- ordered Ta0.5Nb0.5Sb [Cm]: GGA-PBE heat of formation 0.00 eV/atom
- ordered Sc0.25Ga0.5Al0.25N [Cmm2]: r²SCAN (remark: doubtful: it includes the strain energy of another functional's geometry) heat of formation -0.97 eV/atom
- PbGe4Se2Te3 [Cm]: PET-MAD-S 1.6 (machine-learned potential) heat of formation -0.16 eV/atom
- Ti4SiAl3 [Cmmm]: GGA-PBEsol heat of formation -0.48 eV/atom